DFT results

Q: What does PBE0-D3(BJ)//ωB97X-D3(BJ) give for the gas-phase dissociative electron attachment e⁻ + MoCl2(CO)3 → MoCl2(CO)2⁻ + CO (remark: not checked against measurements; a ground state's spin is unsure)?
A: The thermodynamic threshold energy at 0 K is -1.80 eV.